Computed values

- HfTiZr4Ga4 in P4/m: DFT (r2SCAN) compression modulus 121 GPa
- Al2 Ni1 Pt1 Ti2 in P$\bar{6}$m2, no. 187: EAM (force field) compression modulus 100 GPa
- Hg1 S1 Se2 Zn2 in P1, no. 1: PET-OMat-S+D3(BJ) (machine-learned potential) compression modulus 60 GPa
- Ir6Rh6Ti3Al in Fmm2: DFT (PBEsol) compression modulus 287 GPa
- Hg3 S2 Se2 Zn1 in C2, no. 5: MACE-MPA-0 (machine-learned potential) compression modulus 47 GPa
- CoNiSnSb in Pmma: DFT (PBEsol) compression modulus 139 GPa
- Fe3RuP4 in C2: PET-OMat-S (machine-learned potential) compression modulus 188 GPa
- PtPdTe2Se2 in Pc: SevenNet-0 (machine-learned potential) compression modulus 78 GPa
- In1 La1 Te3 Zn1 in P2$_{1}$/m, no. 11: MACE-MPA-0 (machine-learned potential) compression modulus 15 GPa
- Ta10Ge5Si in I422: hybrid DFT (HSE06) compression modulus 221 GPa
- Al1 Ga4 Zn3 in R$\bar{3}$m, no. 166: HISS compression modulus 67 GPa
- As1 In3 P1 Sb1 in Pm, no. 6: PET-MAD-S 1.6+D3(BJ) (machine-learned potential) compression modulus 55 GPa